{"formula": "4H-silicon carbide", "sg": "P6_3mc", "case": "gadolinium substituting for silicon, 2a site, CN = 4 (C), d_avg = 1.88 Å", "xc": "DD-RSH-CAM", "distance from the Gd atom to its nearest neighbour, C (charge +1) [Å]": 2.25, "displacement of the Gd atom from the lattice site (charge +1) [Å]": 0.24, "distance from the Gd atom to its nearest neighbour, C (charge 0) [Å]": 2.23, "displacement of the Gd atom from the lattice site (charge 0) [Å]": 0.18, "distance from the Gd atom to its nearest neighbour, C (charge -1) [Å]": 2.24, "displacement of the Gd atom from the lattice site (charge -1) [Å]": 0.06}